Task: estimate the r2SCAN meta-GGA result for Pd4Cu3In2 [C2/m].
Answer: elastic Debye temperature 239.1 K

Q: What does GGA-PBEsol give for LiLaRhSi2 [F222] (remark: doubtful: it relaxed to a cell whose proportions differ from the given one's by over 8%)?
A: The elastic Debye temperature is 387.1 K.

Q: What does Stillinger-Weber (force field) give for Cd8Te3Se4S [P3m1]?
A: The elastic Debye temperature is 229.8 K.

Q: What does GGA-PBEsol give for Zr4BTe4 [C2/m]?
A: The elastic Debye temperature is 304.5 K.

Task: estimate the r2SCAN meta-GGA result for SrPbZr3O8 [Cm].
Answer: elastic Debye temperature 363.0 K

Q: What does SevenNet-l3i5 (machine-learned potential) give for NbMoAl2 [P4mm]?
A: The elastic Debye temperature is 387.9 K.

Q: What does HSE06 hybrid DFT give for CsRbAg6Te4 [C2/m]?
A: The elastic Debye temperature is 100.0 K.

Task: estimate the GGA-PBEsol result for Sc5As3Se3 [Pmm2].
Answer: elastic Debye temperature 119.7 K

Q: What does MACE-MPA-0 (machine-learned potential) give for ScGa2InO6 [C2/c]?
A: The elastic Debye temperature is 485.0 K.

Task: estimate the GGA-PBEsol result for NbMo3 [Immm].
Answer: elastic Debye temperature 443.5 K

Task: estimate the PET-OMat-S (machine-learned potential) result for LaPu2B6C3 [R-3m] (remark: not the ground state).
Answer: elastic Debye temperature 519.7 K

Q: What does r2SCAN meta-GGA give for InAlBSb3 [Imm2]?
A: The elastic Debye temperature is 275.2 K.